DFT results

With BEEF-vdW on rev-vdW-DF2 geometries, we obtain for an ordered monolayer of the phosphonic acid C8H19O3P (R-PO(OH)2 → RPO3* + H2, R = octyl) on bare Cu(100) (3.94 molecules per nm², 1 per cell) (remark: this kind of calculation missed its lab check; such changes were mostly too negative) a coating-induced work function change of 0.15 eV.

Calculations on an ordered monolayer of the carboxylic acid C11H5F17O2 (R-COOH → RCOO* + H*, R = 1H,1H,2H,2H-perfluorodecyl, H* on a surface anion) on adsorbate-free α-Al2O3(0001) (molecules packed at 2.56 per nm², 1 to a cell) with rev-vdW-DF2 (remark: this kind of calculation missed its lab check; such changes were mostly too negative) yield a vacuum level shift ΔE_vac on coating, excluding band bending of 0.37 eV.

Calculations on an ordered monolayer of the sulfonic acid C4H10O3S (R-SO3H → RSO3* + H*, R = butyl, H* on a surface anion) on bare (001)-oriented monoclinic HfO2 surface (molecules packed at 3.79 per nm², 1 to a cell) with r2SCAN+rVV10 on rev-vdW-DF2 geometries (remark: this kind of calculation missed its lab check; such changes were mostly too negative) yield a vacuum level shift ΔE_vac on coating, excluding band bending of -1.39 eV.

Calculations on an ordered monolayer of the phosphonic acid C6H7O3P (R-PO(OH)2 → RPO3* + H2, R = phenyl) on pristine (100) face of TiN (molecules packed at 3.74 per nm², 1 to a cell) with optB88-vdW on rev-vdW-DF2 geometries (remark: this kind of calculation missed its lab check; such changes were mostly too negative; noisy by about 0.05 eV) yield a coating-induced work function change of 0.41 eV.

With optB88-vdW on rev-vdW-DF2 geometries, we obtain for an ordered monolayer of the carboxylic acid C13H10O2 (R-COOH → RCOO* + H*, R = biphenyl-4-yl, H* on a surface anion) on pristine (111) face of Cu2O (molecules packed at 4.84 per nm², 3 to a cell) (remark: this kind of calculation missed its lab check; such changes were mostly too negative; a non-stoichiometric surface may be more stable; not every molecule is bonded to the surface; protons moved, so the layer isn't quite the equation's product; includes a rearrangement of the surface) a vacuum level shift ΔE_vac on coating, excluding band bending of -2.02 eV.

With rev-vdW-DF2, we obtain for an ordered monolayer of the alkyne C6H10 (R-C≡CH → RCC* + ½ H2, R = butyl) on (110) face of bare molybdenum (molecules packed at 4.09 per nm², 2 to a cell) (remark: this kind of calculation missed its lab check; such changes were mostly too negative) a coating-induced work function change of -0.88 eV.

Calculations on an ordered monolayer of the amine C12H27N (R-NH2 → RNH2*, R = dodecyl) on (110) face of bare tungsten (molecules packed at 3.54 per nm², 1 to a cell) with r2SCAN+rVV10 on rev-vdW-DF2 geometries (remark: this kind of calculation missed its lab check; such changes were mostly too negative) yield a coating-induced work function change of -2.74 eV.

With r2SCAN+rVV10 on rev-vdW-DF2 geometries, we obtain for an ordered monolayer of the phosphonic acid C6H7O3P (R-PO(OH)2 → RPO3H* + ½ H2, R = phenyl) on bare Ru(0001) (3.17 molecules per nm², 1 per cell) (remark: this kind of calculation missed its lab check; such changes were mostly too negative) a coating-induced work function change of -2.53 eV.